r2SCAN+rVV10 predicts that the reaction ZnI2* → Zn vacancy + ZnI2(g) at a top Zn atom (originally bonded to 5 F) on ZnF2(110) (1.65 nm² cell) (remark: not checked against measurements; a state may be metastable) has a desorption energy of the etch product of 2.85 eV.
harmonic transition-state theory on optB88-vdW//rev-vdW-DF2 gives the reaction cyclo[CH2CH2CHCHCH]* → CpH* + H* on Al-terminated Al3Ti(110) (remark: the same calculation in rev-vdW-DF2 missed its lab check on barriers) a log10 of the forward rate constant in s⁻¹ (200 °C) of 3.6, a log10 of the forward rate constant in s⁻¹ (300 °C) of 5.3, a log10 of the forward rate constant in s⁻¹ (400 °C) of 6.5 and a log10 of the backward rate constant in s⁻¹ (300 °C, per site at unit coverages) of 7.7.
rev-vdW-DF2 predicts that the reaction CHCCHCHCC* → CCHCHCC* + CH* on Ru(10-11) (remark: this method missed its lab check) has an activation barrier from the adsorbed reactant of 0.98 eV.
rev-vdW-DF2 gives an ordered monolayer of the sulfonic acid C4H10O3S (R-SO3H → RSO3* + ½ H2, R = butyl) on clean cobalt (0001) surface (coverage 3.17 molecules nm⁻², 1 per surface cell) (remark: not checked against measurements; uncertain by about 0.2 μB) a change in the ferromagnetic slab's spin moment on coating of 0.0 μB per molecule.
ωB97M-V//ωB97X-D3(BJ) gives the gas-phase ion-pair formation e⁻ + TiF(NMe2) → TiF⁺ + NMe2⁻ + e⁻ (remark: not checked against measurements; unsure, as CCSD(T) disagrees) a thermochemical threshold energy at 0 K of 9.80 eV.
PBEsol (partly with r2SCAN force constants) + T-matrix and Boltzmann transport predicts that Ta on Zn's site in ZnInGaO4 (space group R3m) (ordered model, charge +3, no free-carrier scattering, 1e20 defects/cm³) (remark: the same calculation in r2SCAN missed its lab check on dopants that give free carriers; the defect's scattering is probably a little low; the real, disordered material conducts heat much less well) has a mean phonon-defect scattering rate (0.5 THz) of 0.11 ns⁻¹, a mean phonon-defect scattering rate (1 THz) of 2.0 ns⁻¹, a mean phonon-defect scattering rate (1.5 THz) of 15 ns⁻¹, a mean phonon-defect scattering rate (2 THz) of 180 ns⁻¹, a mean phonon-defect scattering rate (3 THz) of 83 ns⁻¹ and a mean phonon-defect scattering rate (4 THz) of 100 ns⁻¹.
r2SCAN ΔSCF on r2SCAN+rVV10 geometries predicts that an As atom (in AsH2; bonded to 2 H, and to 2 Ta of the surface) of reacted AsH3 (split into AsH2 (on Ta) and H (on Ta)) on distorted cubic TaN(100) without adsorbates (coverage = 0.65/nm2) (remark: its lab check passed, but had no case like this; the thin slab distorts; the surface is metastable, as it has a lower form; the slab is probably too thin, so it may be 0.4 eV off; its calibration, in a metal, may not carry over; other products may be lower) has a core-level As 3d5/2 binding energy (from the Fermi level, calibrated to one measured line) of 41.85 eV.
transition-state theory on rev-vdW-DF2//r2SCAN+rVV10 gives the etch step (*CH2)(*O)2SiF + HCl(g) → (*CH2)(*O)SiClF + *OH (HCl breaking the Si-O back bond; CH2 in place of one of the site's O neighbours) on α-cristobalite SiO2(101) with 4.9 single silanols per nm² (1.63 nm² cell) (remark: r2SCAN+rVV10 missed its lab check on barriers) a log10 of the rate of crossing the barrier in s⁻¹ (from the gas at 1 Torr, per free site, 25 °C) of -17.7, a log10 of the rate of crossing the barrier in s⁻¹ (from the gas at 1 Torr, per free site, 250 °C) of -9.1, a log10 of the rate of crossing the barrier in s⁻¹ (from the gas at 1 Torr, per free site, 600 °C) of -4.5, a log10 of the rate constant of crossing the barrier in s⁻¹ (from the adsorbed state, 25 °C) of -12.6, a log10 of the rate constant of crossing the barrier in s⁻¹ (from the adsorbed state, 250 °C) of -2.0 and a log10 of the rate constant of crossing the barrier in s⁻¹ (from the adsorbed state, 600 °C) of 3.7.
r2SCAN+rVV10 gives one Ar atom on free-standing monolayer 1H-MoS2 with O in place of one S of the upper face (in its physisorption well on the upper side) a height above the sheet's mid-plane of 4.23 Å, a lateral distance from the defect's centre of 0.04 Å, a Bader charge of Ar of 0.00 e, a shortest distance from the guest Ar to the sheet's O of 3.15 Å, a largest displacement of an atom of the sheet of 0.01 Å and a net spin moment of 0.00 μB.
r²SCAN gives an In atom (bonded to 6 O; to 5 O without the defect; 2.57 Å from the defect) at interstitial H (charge -1; as a hydroxyl; nearest metals Ga at 2.4 Å, In at 2.6 Å, In at 2.7 Å, Ga at 2.8 Å and Ga at 2.9 Å) in amorphous In-Ga oxide (In:Ga = 1:1) (remark: not checked against measurements; a learned potential made the glass; the structure isn't a minimum in HSE06; metals trap two of the electrons, and in HSE06 such forms are almost never as stable as charge +1; includes a lasting rearrangement of the glass; without the cell's charged background, about 0.2 eV higher per unit of positive charge; with the core hole its sign may differ) an initial-state In 1s binding-energy shift (relative to its element's mean in the defect-free film) of 0.13 eV and an initial-state In 1s binding-energy shift (relative to the same atom without the defect) of 0.21 eV.
rev-vdW-DF2 predicts that the dissociation of adsorbed CCHCH2CH(O)CHC into adsorbed CCHCH(O)CH2CC and H on W(110) (remark: this method missed its lab check) has an activation barrier from the adsorbed reactant of 0.51 eV.
PBE0-D3(BJ) on r2SCAN+rVV10 geometries gives the reaction Si-N + NH3 → Si-NH2 + H-N of one molecule with one Si-N bond in amorphous Si46N32C26H28 (SiCN:H, [H] = 21 at.%) (attack at Si bearing 3 N and 1 C, one 1.81 Å bond chosen as representative, leaving N attached to 3 Si with its other bonds 113° and 121° from it) (remark: not checked against measurements; the glass is a bond-switching model; this glass's gap and easiest reactions may be those of defects) an energy of the molecule beside the bond before it reacts (relative to the free gas and the empty glass) of 0.12 eV.
PBE0-D3(BJ)//ωB97X-D3(BJ) gives gaseous IrClBr (name: bromochloroiridium) (remark: not checked against measurements) a vertical ionization energy of 9.61 eV, a vertical electron affinity of 2.89 eV, an adiabatic electron affinity of 2.99 eV and an anion vertical detachment energy of 3.12 eV.
RPBE ΔSCF on r2SCAN+rVV10 geometries gives a surface Si atom (bonded to 4 Ni and Si, and to O of the adsorbate; 0.1 Å above the adsorbate-free surface's top heavy atom) beside intact adsorbed acetic acid on clean NiSi(010) slab (Miller indices referred to the Pnma cell with b shortest) (coverage = 0.89/nm2) (remark: its lab check passed, but had no case like this; the thin slab distorts; the surface is metastable, as it has a lower form; at best metastable, as a reacted form is lower) a core-level Si 2p3/2 binding energy (from the Fermi level, calibrated to one measured line) of 99.93 eV and a core-level Si 2p3/2 binding-energy shift (relative to the substrate's own line) of 0.26 eV.
LDA predicts that rock-salt MgO with 4 Be for Mg in 16 formula units (one quasi-random cell, (001) film at 0% biaxial strain, space group P1, pseudocubic axes a ≤ b, single domain at 0 K and fixed strain) (remark: the same calculation in r2SCAN+rVV10 missed its lab check; r2SCAN+rVV10 misses the rise in permittivity seen in real (Be,Mg)O films) has a mean static permittivity of 9.80, a static permittivity normal to the film of 10.0, a static permittivity along a of 9.45, a static permittivity along b of 9.93 and a static permittivity along c of 10.0.
ωB97M-V//PBE0-D3(BJ) gives the gas-phase reaction BH2OC(CH3)(CHC(CH3)(O)) → CH3C(O)CHCCH2 + BH2OH (remark: not checked against measurements) a reaction enthalpy at 298 K of 203.4 kJ/mol.